Crystal & Symmetry & System & Method & Remark & Result \\
\hline
CePdGa6 & P4/mmm & - & optPBE-vdW & doubtful & density of states within about 0.2 eV of the Fermi level 1.141 states/eV per atom \\
InZrTe & P4/nmm & - & DFT-PBEsol & - & lowest optical phonon at the zone centre (negative if imaginary) 46.42 cm⁻¹ \\
CdGeAs2 & P-4m2 & - & DFT (LDA) & - & density of states within about 0.2 eV of the Fermi level 0.165 states/eV per atom; mean Fermi velocity 4.142 10⁵ m/s \\
Ga4SiGeSe2 & I-4 & - & DFT-r2SCAN & doubtful & mean electronic relative permittivity 11.57; long-wavelength refractive index (mean over directions) 3.402 \\
WPd3 & I4/mmm & - & WC & - & density of states within about 0.2 eV of the Fermi level 0.666 states/eV per atom; mean Fermi velocity 3.844 10⁵ m/s \\
Hf2TaV3N6 & R32 & at the lattice parameters of Hf2TaNb3N6 & PBEsol+DMFT & - & largest lasting moment of a d shell in the paramagnet 0.251 μB; largest instantaneous moment of a d shell 1.758 μB; mass enhancement of the quasiparticles 1.218 \\
K2GaScO4 & P2/m & - & DFT-r2SCAN & - & lattice constant a 5.420 Å; lattice constant b 3.131 Å; lattice constant c 6.343 Å; density 4.139 g/cm³; mean distance to the nearest neighbour 2.226 Å; β of the conventional cell 106.8 ° \\
LaMnSi3 & I4mm & - & RPA@r2SCAN & - & formation energy -0.41 eV per atom \\
LaPt2Ge2 & I4/mmm & - & r2SCAN+rVV10+SOC & - & volume 19.4 Å³ per atom \\
ZrOHI & R-3m & - & MACE-MPA-0+D3(BJ) (machine-learned potential) & without LO-TO splitting & highest zone-center phonon frequency 1005 cm⁻¹ \\
Ge2ZrTiO8 & Cmm2 & on the lattice of Hf2ZrTiO8 & mBEEF & - & calculated smallest direct gap 2.116 eV \\
Ti2CSi & P63/mmc & +1.5% biaxial strain in the (0001) plane, other dimensions held & optB86b-vdW & - & density of states within about 0.2 eV of the Fermi level 0.407 states/eV per atom; energy relative to the unstrained cell 6.639 meV/atom; mean in-plane stress, positive in tension 5.465 GPa \\
BaAlGaSe4 & Ama2 & under uniaxial strain of +3% in the [001] direction & DFT-HSE06 & - & calculated band gap 3.34 eV \\
Cr2Co & Fd-3m & -1.5% biaxial strain in the (111) plane & DFT-HSE06 & - & volume 10.8 Å³ per atom \\
ordered In0.25Al0.75N & Pm & +1% (010) biaxial strain & PBEsol on HSE06 bands with spin–orbit coupling & - & electron mobility at 300 K (mean over directions) 701.9 cm²/(V s); electron mobility at 300 K (in the strained plane, on average) 688.0 cm²/(V s); electron mobility at 300 K (normal to the strained plane) 729.8 cm²/(V s); hole mobility at 300 K (mean over directions) 46.31 cm²/(V s); hole mobility at 300 K (in the strained plane, on average) 14.71 cm²/(V s); hole mobility at 300 K (normal to the strained plane) 109.5 cm²/(V s) \\
TiRuAl2 & F-43m & - & DFT-PBEsol & - & hole mass (harmonic mean over directions) 0.611 m_e; shear modulus (Hill average) 55.19 GPa; Young's modulus (Hill average) 149.6 GPa; elastic constant C11 192.9 GPa; elastic constant C12 161.8 GPa \\